According to harmonic transition-state theory on RPBE//rev-vdW-DF2, the reaction Mo(CH3NCH2)* → Mo* + CH3NCH2* on Mo/Si-terminated tetragonal MoSi2(110) (remark: the saddle has no imaginary mode on a rigid slab) has a decadic logarithm of the forward rate coefficient in s⁻¹ at 200 °C of 3.3, a decadic logarithm of the forward rate coefficient in s⁻¹ at 300 °C of 4.8, a decadic logarithm of the forward rate coefficient in s⁻¹ at 400 °C of 5.9 and a 300 °C reverse rate constant per site at unit coverages, log10(k/s⁻¹) of 6.8. According to harmonic transition-state theory on r2SCAN+rVV10//rev-vdW-DF2, the reaction HCO* → CH* + O* on Al/Co-terminated CoAl(110) precovered with 3.3 Al(CH3) per nm² (0.91 nm² cell) (remark: the same calculation in rev-vdW-DF2 missed its lab check on clean surfaces' barriers; the energy of spin polarization is rev-vdW-DF2's; the program warned about an electronic state; the slab's lower magnetic state isn't used) has a decadic logarithm of the forward rate coefficient in s⁻¹ at 200 °C of 7.4, a decadic logarithm of the forward rate coefficient in s⁻¹ at 300 °C of 8.4, a decadic logarithm of the forward rate coefficient in s⁻¹ at 400 °C of 9.1 and a 300 °C reverse rate constant per site at unit coverages, log10(k/s⁻¹) of 0.4. At the harmonic transition-state theory on RPBE//rev-vdW-DF2 level, the reaction Mo(CH2CHCH2)Cp(CO)2* → Mo(cyclo[CCHCHCHCH])(CH2CHCH2)(CO)2* + H* on Mo(321) (remark: an adsorbate's ring lies on the surface, and has nearly left its metal) shows a decadic logarithm of the forward rate coefficient in s⁻¹ at 200 °C of 4.2, a decadic logarithm of the forward rate coefficient in s⁻¹ at 300 °C of 5.7, a decadic logarithm of the forward rate coefficient in s⁻¹ at 400 °C of 6.8 and a 300 °C reverse rate constant per site at unit coverages, log10(k/s⁻¹) of -3.7. At the harmonic transition-state theory on optB88-vdW//rev-vdW-DF2 level, the reaction Co(Me-amd)2* → Co(CH3NC(CH3)NCH2)(Me-amd)* + H* on Co/Si-terminated CoSi(100) precovered with 10.2 H per nm² (1.56 nm² cell, Me-amd: N,N'-dimethylacetamidinate) (remark: the same calculation in rev-vdW-DF2 missed its lab check on clean surfaces' barriers; the barrier may be far too high, as the path may not begin at the reactant's lowest pose; may be too fast, as any rise to the separated fragments isn't counted) shows a decadic logarithm of the forward rate coefficient in s⁻¹ at 200 °C of -8.5, a decadic logarithm of the forward rate coefficient in s⁻¹ at 300 °C of -4.8 and a decadic logarithm of the forward rate coefficient in s⁻¹ at 400 °C of -2.2. At the harmonic transition-state theory on optB88-vdW//rev-vdW-DF2 level, the Langmuir–Hinshelwood step cyclo[C(CH(CH3)2)CHCHC(CH3)(O)CHCH](a) + O(a) → cyclo[C(C(CH3)2)CHCHC(CH3)(O)CHCH](a) + OH(a) over Ru(10-11) (remark: the same calculation in rev-vdW-DF2 missed its lab check on barriers; a lower path, on which other bonds change too, may exist; only an estimate, as no saddle converged) shows a log10 of the forward rate coefficient in s⁻¹ per surface site at 200 °C, for unit coverages of the reactants of -2.5, a log10 of the forward rate coefficient in s⁻¹ per surface site at 300 °C, for unit coverages of the reactants of 0.2, a log10 of the forward rate coefficient in s⁻¹ per surface site at 400 °C, for unit coverages of the reactants of 2.1 and a 300 °C reverse rate constant per site at unit coverages, log10(k/s⁻¹) of 2.0. According to harmonic transition-state theory on optB88-vdW//rev-vdW-DF2, the elementary step CF2O* + * → CFO* + F* on Ir(100) (remark: the same calculation in rev-vdW-DF2 missed its lab check on barriers) has a decadic logarithm of the forward rate coefficient in s⁻¹ at 200 °C of 11.9, a decadic logarithm of the forward rate coefficient in s⁻¹ at 300 °C of 11.9, a decadic logarithm of the forward rate coefficient in s⁻¹ at 400 °C of 12.0, a 300 °C reverse rate constant per site at unit coverages, log10(k/s⁻¹) of 3.8 and a log₁₀ of the surface reaction probability per collision from the gas phase at 300 °C of -0.1. According to harmonic transition-state theory on optB88-vdW//rev-vdW-DF2, the reaction AlH2(EtCp)* → AlH2* + (EtCp)* on Al-terminated Ni2Al3(10-11) (remark: the same calculation in rev-vdW-DF2 missed its lab check on barriers; an adsorbate's ring lies on the surface, and has nearly left its metal) has a decadic logarithm of the forward rate coefficient in s⁻¹ at 200 °C of 10.2, a decadic logarithm of the forward rate coefficient in s⁻¹ at 300 °C of 11.2 and a decadic logarithm of the forward rate coefficient in s⁻¹ at 400 °C of 11.9. According to harmonic transition-state theory on rev-vdW-DF2, the reaction SiFI2* → SiI2* + F* on Ni/Si-terminated NiSi(010) (axes b < a < c) (remark: this method missed its lab check on barriers; further bonds break past the saddle) has a decadic logarithm of the forward rate coefficient in s⁻¹ at 200 °C of 7.2, a decadic logarithm of the forward rate coefficient in s⁻¹ at 300 °C of 8.1, a decadic logarithm of the forward rate coefficient in s⁻¹ at 400 °C of 8.7 and a 300 °C reverse rate constant per site at unit coverages, log10(k/s⁻¹) of 2.2. At the harmonic transition-state theory on rev-vdW-DF2 level, the reaction Rh(C2H4)2(acac)* → Rh(C2H4)2* + acac* on Rh(111) precovered with 7.6 CO per nm² (1.57 nm² cell, acac: acetylacetonate) (remark: this method missed its lab check on clean surfaces' barriers; the barrier may be far too high, as the path may not begin at the reactant's lowest pose; DFT didn't follow the whole path; may be too fast, as any rise to the separated fragments isn't counted) shows a decadic logarithm of the forward rate coefficient in s⁻¹ at 200 °C of 2.3, a decadic logarithm of the forward rate coefficient in s⁻¹ at 300 °C of 4.4, a decadic logarithm of the forward rate coefficient in s⁻¹ at 400 °C of 5.9 and a common logarithm of the reaction probability per surface collision from the gas phase at 300 °C, layer blocking not included of -1.3. According to harmonic transition-state theory on r2SCAN+rVV10//rev-vdW-DF2, the elementary step AlH(N(CH3)3)(ads) → Al(N(CH3)3)(ads) + H(ads) on NiAl(100) with Al termination (remark: the same calculation in rev-vdW-DF2 missed its lab check on barriers) has a decadic logarithm of the forward rate coefficient in s⁻¹ at 200 °C of 9.3, a decadic logarithm of the forward rate coefficient in s⁻¹ at 300 °C of 10.0, a decadic logarithm of the forward rate coefficient in s⁻¹ at 400 °C of 10.5 and a 300 °C reverse rate constant per site at unit coverages, log10(k/s⁻¹) of 6.7. At the harmonic transition-state theory on optB88-vdW//rev-vdW-DF2 level, the elementary step Al(N(CH3)2)3I(ads) → Al(N(CH3)2)2I(ads) + N(CH3)2(ads) on ZrAl3(110) (D0₂₃ structure, Al termination) (remark: the same calculation in rev-vdW-DF2 missed its lab check on barriers) shows a decadic logarithm of the forward rate coefficient in s⁻¹ at 200 °C of 7.7, a decadic logarithm of the forward rate coefficient in s⁻¹ at 300 °C of 8.4, a decadic logarithm of the forward rate coefficient in s⁻¹ at 400 °C of 8.9 and a 300 °C reverse rate constant per site at unit coverages, log10(k/s⁻¹) of -1.3. At the harmonic transition-state theory on optB88-vdW//rev-vdW-DF2 level, the reaction Ru(cyclo[CH2CHCHCHCHCH])(CO)3* → Ru(CO)3* + cyclo[CH2CHCHCHCHCH]* on Ru/Si-terminated CsCl-type RuSi(110) (remark: the same calculation in rev-vdW-DF2 missed its lab check on barriers; an adsorbate's ring lies on the surface, and has nearly left its metal; only an estimate, as no saddle converged) shows a decadic logarithm of the forward rate coefficient in s⁻¹ at 200 °C of 9.1, a decadic logarithm of the forward rate coefficient in s⁻¹ at 300 °C of 9.9 and a decadic logarithm of the forward rate coefficient in s⁻¹ at 400 °C of 10.4. At the harmonic transition-state theory on rev-vdW-DF2 level, cleavage of iodine from surface-bound MoOI2, with MoOI and I both staying adsorbed, on Mo5Si3(110) terminated by silicon (remark: this method missed its lab check on barriers; the barrier may be too low, as DFT didn't follow the whole path) shows a decadic logarithm of the forward rate coefficient in s⁻¹ at 200 °C of 2.5, a decadic logarithm of the forward rate coefficient in s⁻¹ at 300 °C of 4.4, a decadic logarithm of the forward rate coefficient in s⁻¹ at 400 °C of 5.7 and a 300 °C reverse rate constant per site at unit coverages, log10(k/s⁻¹) of 2.9. According to harmonic transition-state theory on RPBE//rev-vdW-DF2, the reaction SiH3Cl* → SiH2Cl* + H* on Si-terminated MnP-type RhSi(011) (axes b < a < c) precovered with 15.2 F per nm² (1.58 nm² cell) (remark: the surface itself rearranges; the layer rearranges into a lower form than its reference; an adsorbed state may be short-lived; the layer has a lower arrangement that the search missed; counts from the reactant's rearranged layer; the top may be too high, as its layer is in a higher form than the reactant's; may include a further rebuilding of the surface; the layer is metastable; a lower path, on which other bonds change too, may exist; only an estimate, as no saddle converged; may be too fast, as any rise to the separated fragments isn't counted; a reactant or product has no intact minimum; the reactant is unbound in this method, so this means little) has a decadic logarithm of the forward rate coefficient in s⁻¹ at 200 °C of -23.6, a decadic logarithm of the forward rate coefficient in s⁻¹ at 300 °C of -17.7 and a decadic logarithm of the forward rate coefficient in s⁻¹ at 400 °C of -13.6. According to harmonic transition-state theory on RPBE//rev-vdW-DF2, the reaction Si3H8* → SiH3SiH2SiH2* + H* on Si-terminated TaSi2(10-12) precovered with 15.7 F per nm² (1.53 nm² cell) (remark: the surface itself rearranges; the layer rearranges into a lower form than its reference; an adsorbed state may be short-lived; it may split as it lands; the layer has a lower arrangement that the search missed; counts from the reactant's rearranged layer; the search may have missed a lower arrangement of the layer; may include a further rebuilding of the surface; the reactant is unbound in this method, so this means little) has a decadic logarithm of the forward rate coefficient in s⁻¹ at 200 °C of 0.7, a decadic logarithm of the forward rate coefficient in s⁻¹ at 300 °C of 2.7 and a decadic logarithm of the forward rate coefficient in s⁻¹ at 400 °C of 4.2. At the harmonic transition-state theory on RPBE//rev-vdW-DF2 level, the reaction Al(C2H5)(acac)* → Al(C2H5)* + acac* on Al/Ru-terminated RuAl(110) (acac: acetylacetonate) (remark: DFT didn't follow the whole path) shows a decadic logarithm of the forward rate coefficient in s⁻¹ at 200 °C of 5.3, a decadic logarithm of the forward rate coefficient in s⁻¹ at 300 °C of 6.9, a decadic logarithm of the forward rate coefficient in s⁻¹ at 400 °C of 8.0 and a 300 °C reverse rate constant per site at unit coverages, log10(k/s⁻¹) of 8.8. At the harmonic transition-state theory on RPBE//rev-vdW-DF2 level, the reaction Si3H8* → SiH3SiHSiH3* + H* on Si-terminated Mo3Si(110) precovered with 14.8 F per nm² (1.35 nm² cell) (remark: the surface itself rearranges; the layer rearranges into a lower form than its reference; it may split as it lands; counts from the reactant's rearranged layer; may include a further rebuilding of the surface; the reactant is unbound in this method, so this means little) shows a decadic logarithm of the forward rate coefficient in s⁻¹ at 200 °C of -12.9, a decadic logarithm of the forward rate coefficient in s⁻¹ at 300 °C of -8.8 and a decadic logarithm of the forward rate coefficient in s⁻¹ at 400 °C of -5.9. According to harmonic transition-state theory on r2SCAN+rVV10//rev-vdW-DF2, the reaction Pt(CH3)2(CO)2* → Pt(CH3)2(CO)* + CO* on Si-terminated PtSi(011) (axes b < a < c) precovered with 2.5 H per nm² (1.58 nm² cell) (remark: the same calculation in rev-vdW-DF2 missed its lab check on clean surfaces' barriers; it may split as it lands; only an estimate, as no saddle converged; may be too fast, as any rise to the separated fragments isn't counted) has a decadic logarithm of the forward rate coefficient in s⁻¹ at 200 °C of 9.8, a decadic logarithm of the forward rate coefficient in s⁻¹ at 300 °C of 10.3 and a decadic logarithm of the forward rate coefficient in s⁻¹ at 400 °C of 10.7. According to harmonic transition-state theory on optB88-vdW//rev-vdW-DF2, the surface step WOF4* + H* → WOF3* + HF* on the Si-terminated (112) surface of tetragonal WSi2 with 7.2 pre-adsorbed H per nm² (1.24 nm² cell) (remark: the same calculation in rev-vdW-DF2 missed its lab check on clean surfaces' barriers; the layer rearranges into a higher form than its reference, and a lower one may exist; may be too fast, as any rise to the separated fragments isn't counted) has a log10 of the forward rate coefficient in s⁻¹ per surface site at 200 °C, for unit coverages of the reactants of -2.0, a log10 of the forward rate coefficient in s⁻¹ per surface site at 300 °C, for unit coverages of the reactants of 0.7 and a log10 of the forward rate coefficient in s⁻¹ per surface site at 400 °C, for unit coverages of the reactants of 2.6. According to harmonic transition-state theory on rev-vdW-DF2, the reaction Al(C2H5)Cl* → AlCl* + C2H5* on Al/Cu-terminated η2-CuAl(001) (axes b < c < a) (remark: this method missed its lab check on barriers) has a decadic logarithm of the forward rate coefficient in s⁻¹ at 200 °C of 6.1, a decadic logarithm of the forward rate coefficient in s⁻¹ at 300 °C of 7.2, a decadic logarithm of the forward rate coefficient in s⁻¹ at 400 °C of 7.9 and a 300 °C reverse rate constant per site at unit coverages, log10(k/s⁻¹) of 7.3. At the harmonic transition-state theory on r2SCAN+rVV10//rev-vdW-DF2 level, the dissociation of adsorbed HfBr into adsorbed Hf and adsorbed Br on Hf/N-terminated HfN(100) (remark: the same calculation in rev-vdW-DF2 missed its lab check on barriers) shows a decadic logarithm of the forward rate coefficient in s⁻¹ at 200 °C of 5.5, a decadic logarithm of the forward rate coefficient in s⁻¹ at 300 °C of 6.7, a decadic logarithm of the forward rate coefficient in s⁻¹ at 400 °C of 7.6 and a 300 °C reverse rate constant per site at unit coverages, log10(k/s⁻¹) of 10.9. According to harmonic transition-state theory on optB88-vdW//rev-vdW-DF2, the reaction Ti(C6H6)2* → Ti(cyclo[CCHCHCHCHCH])(C6H6)* + H* on Si-terminated C54-TiSi2(111) precovered with 8.8 Cl per nm² (1.82 nm² cell) (remark: the same calculation in rev-vdW-DF2 missed its lab check on clean surfaces' barriers; the surface itself rearranges; an adsorbed state may be short-lived; the layer has a lower arrangement that the search missed; the barrier may be far too high, as the path may not begin at the reactant's lowest pose; the layer rearranges into a higher form than its reference, and a lower one may exist; may include a further rebuilding of the surface; only an estimate, as no saddle converged; may be too fast, as any rise to the separated fragments isn't counted) has a decadic logarithm of the forward rate coefficient in s⁻¹ at 200 °C of 2.6, a decadic logarithm of the forward rate coefficient in s⁻¹ at 300 °C of 4.3 and a decadic logarithm of the forward rate coefficient in s⁻¹ at 400 °C of 5.6. At the harmonic transition-state theory on RPBE//rev-vdW-DF2 level, the reaction cyclo[C(CH3)(NCH3)N(CH3)SiH]* → cyclo[C(CH3)(NCH3)N(CH3)Si]* + H* on Ni(111) (remark: no saddle was found on the path) shows a decadic logarithm of the forward rate coefficient in s⁻¹ at 200 °C of 12.9, a decadic logarithm of the forward rate coefficient in s⁻¹ at 300 °C of 13.0 and a decadic logarithm of the forward rate coefficient in s⁻¹ at 400 °C of 13.1. According to harmonic transition-state theory on rev-vdW-DF2, Ta(CH3)(NH3)Cl2* dissociation into Ta(CH3)Cl2* + NH3* on the nitrogen-terminated (10-11) surface of ε-TaN (remark: this method missed its lab check on barriers; no saddle was found on the path) has a decadic logarithm of the forward rate coefficient in s⁻¹ at 200 °C of 7.8, a decadic logarithm of the forward rate coefficient in s⁻¹ at 300 °C of 8.9, a decadic logarithm of the forward rate coefficient in s⁻¹ at 400 °C of 9.6 and a 300 °C reverse rate constant per site at unit coverages, log10(k/s⁻¹) of 3.0.